Computed values

Within RPBE, AlSb (F-43m) (remark: of the electrons alone, at long wavelengths) is found to have a refraction index of 3.45 and a refractive index anisotropy (Δn) of 0.000. When AlSb (F-43m) is measured, the refractive index is 3.2 (optical region).